Computed values

the reaction MoCp(CO)2(NO)* → MoCp(CO)(NO)* + CO* on Mo(321) precovered with 10.8 NH per nm² (1.67 nm² cell) was studied in RPBE//rev-vdW-DF2 (remark: the saddle has no imaginary mode on a rigid slab; an earlier saddle may be higher), where its transition-state energy relative to the gas-phase reactant equals 1.54 eV.
Within r2SCAN+rVV10, the band of the antisymmetric N-H stretch of NH2 bonded to Hf (2 modes per cell) at the reacting site after the step N-Hf(NH2)(NMe2)2* + NH3 → N-Hf(NH2)2(NMe2)* + HNMe2 (earlier: Hf(NMe2)4 binds at N-H and loses NMe2 as HNMe2, then NH3 replaces the grafted group's NMe2 with NH2, releasing HNMe2) on β-Si$_3$N$_4$(0001) functionalized with NH$_2$ at 6.0/nm² and NH at 6.0/nm² (supercell cross-section 1.5 nm²) (remark: such values missed their lab check in r2SCAN+rVV10; the product may have lower forms) is found to have an intensity-weighted band centre (harmonic) of 3585 cm⁻¹, a Morse-corrected vibrational frequency of 3427 cm⁻¹ and a harmonic frequency with H replaced by D of 2640 cm⁻¹.
the aqueous SiH$_2$(GeH$_3$)-GeH$_3$ + OH⁻ reaction (Si–Ge cleavage, SiGe cluster model) (microsolvated by 4 extra waters, 1 mol/L etchant, associative route) was studied in LC-ωPBE-D3(BJ)/SMD//B3LYP-D4 (remark: this method missed its lab check; no saddle was found, so a constrained structure stands in for it), where its G(TS2) − G(separated reactants) for the Si–Ge bond-breaking step at 25 °C equals 55.0 kJ mol⁻¹.
Within r2SCAN on r2SCAN+rVV10 geometries, one H2 molecule in ZnSnO$_3$ in the amorphous state (remark: not checked against measurements; a learned potential made the glass; for the intact gas, which may also react with the glass; in some cells one of the path's saddles is unconfirmed, so the barrier may be too low, or a lower path may be missing, or the gas reacts beyond the saddle, or the energy may include a settling of the glass) is found to have a 3-cell median of the bottleneck energy on the easiest permeation path through the glass, relative to the permeant in vacuum of 1.79 eV.
H_i in the interface region of HfO$_2$ on Ga-terminated GaAs(001) (0.7 Å into the amorphous HfO2 from interface 2, the lower cation-terminated (001) face of GaAs against HfO2, bonded to 1 O at charge +1, bonded to 1 O at charge -1) was studied in HSE06 (remark: one site in one model; shallow levels aren't counted), where its equilibrium defect charge state across the full band gap of GaAs equals 1 e.
A vacancy of Al next to interstitial H in theta-Al2O3 (C2/m) (charge 0, spin 1, on the Al site with 4 O at a mean 1.77 Å, about C1 symmetry, nucleus: H with 1 O at 0.97 Å, part of the defect, 6.21 Å from the atom with the most spin) was studied in PBEsol on HSE06 geometries, where its ¹H isotropic hyperfine coupling constant equals 0.01 MHz, its ¹H anisotropic hyperfine constant b (A∥ = a + 2b) equals 1.45 MHz and its local spin population from Voronoi analysis equals 0.002 electrons.
Within r2SCAN+rVV10, layered hexagonal (held flat) AlN with Ca on 8.33% of the cation sites and Hf on 8.33% of the cation sites (clamped to the wurtzite phase's (0001) plane at +1% biaxial strain, one quasi-random Al40Ca4Hf4N48 cell) is found to have an average Bader charge per Al atom of 2.52 e, an average Bader charge per Ca atom of 1.36 e, an average Bader charge per Hf atom of 2.34 e and an average Bader charge per N atom of -2.40 e.
N_O defect near the interface between amorphous Al$_2$O$_3$ and the amorphous InGa$_3$Zn$_2$O$_8$ beneath it (1.2 Å into the amorphous Al2O3 from interface 1, at a site bonded to 2 Al + 1 Ga, Fermi level at the VBM of amorphous InGa3Zn2O8, against N2 molecules and O2 molecules) was studied in HISS (remark: one site in one model; not checked against measurements), where its defect formation energy E$_f$ for q = 0 equals 5.05 eV and its defect formation energy E$_f$ for q = -1 equals 7.76 eV.
A defect pair of antisite gallium on the arsenic sublattice and antisite gallium on the arsenic sublattice ($\mathrm{Ga_{As}}$–$\mathrm{Ga_{As}}$) in cubic GaAs (charge -2, atom: Ga with 4 Ga at 2.37 to 2.50 Å, part of the defect) was studied in HSE06 ΔSCF on r2SCAN geometries (remark: such values missed their lab check, which had only other elements; one k-point can split like atoms by about 0.3 eV; less sure, as charge may have moved towards the hole), where its Ga 2p core-level binding energy shift from the defect-free crystal equals -1.65 eV.
a silicon dangling bond with two O back-bonds and one Si back-bond near the SiO$_2$/Si(110) interface (1.4 Å into the amorphous SiO2 from interface 1, total charge 0, reaction: among the atoms of Si• + H2S, a step that breaks S-H and forms Si-H) was studied in RPBE (remark: one path at one site in one model; a more direct path may be much lower; the products have a lower arrangement; not checked against measurements), where its reverse activation energy equals 0.31 eV.
the ligand redistribution SiH(CH$_3$)$_3$(g) + SiH$_4$(g) → SiH$_2$(CH$_3$)$_2$(g) + SiH$_3$CH$_3$(g) was studied in ωB97M-V//ωB97X-D3(BJ), where its κ$_{Eckart}$ (highest TS, 100 °C) equals 1.2, its κ$_{Eckart}$ (highest TS, 200 °C) equals 1.1, its κ$_{Eckart}$ (highest TS, 300 °C) equals 1.1 and its κ$_{Eckart}$ (highest TS, 400 °C) equals 1.
Within LAK on r2SCAN geometries, an O atom (neighbours Ga at 1.84 Å (which has 4 O), Ga at 1.91 Å (5 O), In at 2.22 Å (5 O); 2.49 Å from the defect) at an O vacancy (charge 0; the missing O was bonded to 1 In and 2 Ga; nearest metals Ga at 1.5 Å, In at 1.9 Å, Ga at 2.4 Å, Ga at 3.3 Å and Ga at 3.7 Å) in amorphous InGaZnO_x (In/Ga/Zn molar ratio 2/3/1) (remark: such values missed their lab check; a learned potential made the glass) is found to have a ¹⁷O quadrupolar coupling constant C_Q of 4.98 MHz and an EFG asymmetry parameter η of 0.02.
N on O's site next to N on O's site in rutile SnO2 (P42/mnm) (charge +2, spin 1, about C1 symmetry, nucleus: Sn with 6 O at 2.04 to 2.07 Å, 4.58 Å from the atom with the most spin) was studied in DD-PBE0 on HSE06 geometries (remark: the isotropic part lacks core polarization), where its isotropic ¹¹⁹Sn hyperfine coupling constant A$_{iso}$ equals 13.8 MHz and its anisotropic ¹¹⁹Sn hyperfine coupling constant b (A∥ = a + 2b) equals 0.47 MHz.
Platinum in an interstitial position ($\mathrm{Pt_{i}}$) in ordered PbZr$_{0.5}$Ti$_{0.5}$O$_3$ (R3m, rhombohedral) was studied in HSE06, where its nearest-neighbour Pt–O distance, charge state +4 equals 2.01 Å, its nearest-neighbour Pt–O distance, charge state +3 equals 2.03 Å and its nearest-neighbour Pt–O distance, charge state +2 equals 2.03 Å.
Within LC-ωPBE-D3(BJ)/SMD//B3LYP-D4, the aqueous reaction of HF plus H$_3$O⁺ with BF$_2$-OSi(OH)$_3$ (a cluster representing borosilicate glass) that breaks the B-O bond (extra explicit H2O: 3, etchant: 1 mol/L, preassociated, mechanism: associative) (remark: this method missed its lab check; rough, as its top isn't a saddle) is found to have a log10 of the reaction rate per bond in 1/s from the Eyring equation at 25 °C with the preassociated etchant complex at 1 M of 1.1.
An O atom (bonded to 2 In and 2 Zn; 2.86 Å from the defect) at an O vacancy holding one H (charge -1; as H on metal; the missing O was bonded to 2 In and 1 Zn; nearest metals In at 1.4 Å, In at 2.0 Å, Zn at 3.1 Å, Zn at 3.2 Å and In at 3.7 Å) in amorphous InZnO_x (In/Zn = 2/1) was studied in HSE06 on r2SCAN geometries (remark: such values missed their lab check; a learned potential made the glass; metals trap two of the electrons, and in HSE06 such forms are almost never as stable as charge +1; includes a lasting rearrangement of the glass), where its ¹⁷O quadrupolar coupling constant C_Q equals 2.48 MHz.
initially bare Nb(110), after adsorbing 13.0 O per nm² (0.92 nm² cell) was studied in rev-vdW-DF2//r2SCAN+rVV10 (remark: r2SCAN+rVV10 missed its lab check on level shifts), where its WF equals 4.92 eV and its change in work function from the unmodified surface equals 0.20 eV.
A defect pair of nitrogen incorporated on the phosphorus sublattice and the phosphorus vacancy ($\mathrm{N_{P}}$–$\mathrm{V_{P}}$) in zinc-blende GaP (F$\bar{4}$3m, cubic) (charge 0, spin 1/2, about C1 symmetry, nucleus: Ga with 1 N at 2.06 Å and 2 P at 2.44 to 2.45 Å, with the most spin) was studied in HSE06 (remark: this charge is never the stable one; the isotropic part lacks core polarization), where its Fermi contact term for ⁶⁹Ga equals 2332 MHz and its ⁶⁹Ga anisotropic hyperfine parameter b (A∥ = a + 2b) equals 68.2 MHz.
B on Mo's site in alpha-MoO3 (Pnma) was studied in HSE06 (remark: the host's gap is unsure), where its (1−/3−) CTL above the VBM equals 2.81 eV and its (1−/3−) CTL below the CBM equals 0.70 eV.
Within RPBE on r2SCAN geometries, V migration by the vacancy mechanism in Ta2AlC (P63/mmc) (on Al's site, paired with a vacancy of Al) (remark: the same calculation in r2SCAN missed its lab check; diffusion in real samples may be far faster) is found to have a diffusion activation energy at the equilibrium vacancy concentration, bulk Al reference of 3.86 eV.
4H-SiC (P63mc) with Mg on 1.56% of the Si sites (7.6×10²⁰ cm⁻³) (periodic array of neutral dopants, site beside 4 C (quasi-cubic), at the undoped r2SCAN lattice, site symmetry 3m, no spin-orbit coupling) was studied in LAK on r2SCAN geometries (remark: not checked against measurements; another form is close in energy, and other methods may prefer it), where its doping-induced shift ΔE of the lowest sublevel of the split CB edge for minority-spin electrons equals 0.010 eV, its spectral weight of the lowest minority-spin CBM-derived level equals 66 %, its dopant-induced shift ΔE of the second-lowest sublevel of the minority-spin conduction-band edge equals 0.087 eV and its spectral weight of the second-lowest CBM-derived level (minority spin) equals 32 %.
Within harmonic transition-state theory on optB88-vdW//rev-vdW-DF2, the surface reaction TiCl$_4$* → TiCl$_3$* + Cl* on aluminum-terminated Al$_3$Ti(110) precovered with 3.6 CH$_3$CH(CH$_2$)CH$_3$/nm² (cell cross-section 1.4 nm^2) (remark: the same calculation in rev-vdW-DF2 missed its lab check on clean surfaces' barriers; the layer rearranges into a higher form than its reference, and a lower one may exist; getting through the layer probably has a higher barrier; may be too fast, as any rise to the separated fragments isn't counted) is found to have a log10(k$_1$/s⁻¹), forward step, T = 200 °C of -1.3, a log10(k$_1$/s⁻¹), forward step, T = 300 °C of 0.7, a log10(k$_1$/s⁻¹), forward step, T = 400 °C of 2.1 and a common logarithm of the reaction probability per surface collision from the gas phase at 300 °C, layer blocking not included of -8.1.
Within LDA, BaZrO$_3$ (perovskite, 8 f.u.) with La-for-Ba substitution (×2) and Ba vacancy (×1) (lowest-energy ordering sampled, stress-free Pm structure) (remark: not checked against measurements) is found to have a computed energy band gap of 3.54 eV.
Within r2SCAN on r2SCAN+rVV10 geometries, an N atom (bonded to 2 C and Si, and to Zr of the surface; one of 2 alike) of intact adsorbed SiH(NMe2)3 on hydroxylated m-ZrO$_2$($\bar{1}$11) slab with 4.5 bridge-bonded OH per nm² of surface (surface coverage 0.75 nm⁻²) (remark: a bond of the surface opens) is found to have a ground-state Bader charge of N of -1.50 e, a q$_{Bader}$(N) with the core hole (hole charge included) of -1.32 e, a core-hole-induced increase in the adsorbate's Bader electron count (overestimates CT) of 0.15 and a full span of initial-state N 1s XPS shifts within the set of like atoms (highest − lowest) of 0.11 eV.
scission of SiH$_3$N(CH$_3$)$_2$* into N(CH$_3$)$_2$* and SiH$_3$* on Si-terminated MoSi$_2$ (112) in its tetragonal form, precovered with 6.5 Br atoms per nm² (cell cross-section 1.24 nm^2) was studied in rev-vdW-DF2 (remark: the layer has a lower arrangement that the search missed; the barrier may be too high, as the path starts above the reactants' lowest state; the surface itself rearranges), where its breaking N-Si bond distance at the TS equals 2.35 Å, its magnitude of the TS imaginary frequency with the slab atoms held fixed equals 188 cm⁻¹, its Q$_{ads}$^TS (Bader, net) equals -0.42 e and its ΔZPE‡ (forward) equals -0.07 eV.
Within PBEsol, O diffusion along the coincident-site Rh(111)/Al$_2$O$_3$(0001) heterointerface (Al-terminated α-Al$_2$O$_3$) (surface cell ratio 3:1, misorientation 30°, ε1 = -2.2% and ε2 = -2.2% in Al$_2$O$_3$) (remark: the same calculation in r2SCAN missed its lab check; an idealized interface; some host atoms leave their sites in the lowest form; the cell's two interfaces act on each other across the thin layer) is found to have an activation energy for diffusion along [$\bar{1}$01] (including any defect formation energy) of 0.98 eV and an activation energy for diffusion along [1$\bar{2}$1] (including any defect formation energy) of 0.98 eV.
Within optB88-vdW//rev-vdW-DF2, the splitting of SiH$_3$SiH* into SiH$_3$* and SiH* on the (010) face of NiSi terminated by nickel and silicon (b the shortest axis, c the longest) (remark: not checked against measurements; a pose with a barely broken bond is lower) is found to have a reaction energy for separately adsorbed reactants and products of -0.10 eV.
Within HSE06, a Si vacancy near the interface of pseudomorphic Si on Si0.75Ge0.25(001) (7.6 Å into the Si0.75Ge0.25 from interface 1, at a site bonded to 1 Ge + 3 Si) (remark: one site in one model; a broken-symmetry spin state; this method missed its lab check) is found to have a vertical transition level relative to the valence band maximum of Si$_{0.75}$Ge$_{0.25}$, q = 0 → -1 of 0.75 eV, a relaxation energy after the vertical transition from charge 0 to -1 of 0.19 eV, a vertical transition level relative to the valence band maximum of Si$_{0.75}$Ge$_{0.25}$, q = -1 → 0 of 0.35 eV, a relaxation energy after the vertical transition from charge -1 to 0 of 0.21 eV and a configuration-coordinate difference ΔQ between the 0 and -1 charge states of 4.5 amu^½ Å.
Within HSE06-D3(BJ)//r2SCAN+rVV10, the reaction Ga(CH3)2* → GaCH3* + CH3* (decomposition of an adsorbed fragment; the group's CH3 moves to a surface In atom that is bonded to its site, and its Ga atom bonds to a surface As atom that is two bonds from its site) at two bonded surface atoms (In-CH3 and As-Ga(CH3)2) on otherwise bare InAs(110) (periodic surface cell, 1.57 nm²) (remark: r2SCAN+rVV10 missed its lab check on barriers) is found to have an activation energy E$_a$ of 1.07 eV and a reverse activation energy of 0.46 eV.
Within optB88-vdW//rev-vdW-DF2, Ni(CH2CHCH2)Cp adsorbed on Si-terminated NiSi2(111) precovered with 2.6 N(CH3)2 per nm² (cell cross-section 1.15 nm^2) (remark: the same calculation in rev-vdW-DF2 missed its lab check on clean surfaces) is found to have an energy of formation relative to gaseous CpNi(C3H5) of -1.48 eV and a ΔΔE_ads vs. clean surface (positive = weaker binding) of 0.35 eV.
Within r2SCAN, Ti-doped m-Hf$_{0.5}$Zr$_{0.5}$O$_2$ (P21/c), 12.5 cat% Ti (epitaxially strained to the (111) plane of the polar phase at +2% biaxial strain, in its own lowest-energy orientation, single Hf$_{14}$Zr$_{14}$Ti$_4$O$_{64}$ SQS) (remark: not checked against measurements) is found to have an average clamped static dielectric constant of 23.5, a clamped static out-of-plane κ for a long axis about 55° and a 2-fold axis about 55° to the film normal, the normal lying in the obtuse angle of 25.0, an ε$_∞$ (mean) of 5.09, a minimum principal static dielectric constant (clamped, constant strain) of 17.8, an intermediate principal clamped static permittivity ε^S of 25.8 and a greatest principal value of the static relative permittivity tensor at zero strain change of 26.9.
Mo$_2$N deposited by thermal ALD (MoF$_5$ pulse, then NH$_3$ pulse) on Mo/N-terminated β-Mo$_2$N(001) (doses: 10 Pa for 2 s then 100 Pa for 10 s, with 5 s purges) was studied in a mean-field microkinetic model on RPBE//rev-vdW-DF2 (worse than guessing on published processes) (remark: this model missed its lab check; the model lacks some of a nitride's states, so a lack of growth may be false; growth from the precursor alone may be false; saturation is unsure, as dense layers rebuild the surface; no growth of Mo2N; that may be false, as this functional puts deposition too far uphill), where its net Mo growth per cycle at 100 °C equals 0.00 atoms/nm², its net N growth per cycle at 100 °C equals 0.00 atoms/nm², its net Mo growth per cycle at 200 °C equals 0.00 atoms/nm², its net N growth per cycle at 200 °C equals 0.00 atoms/nm², its net Mo growth per cycle at 300 °C equals 0.00 atoms/nm² and its net N growth per cycle at 300 °C equals 0.023 atoms/nm².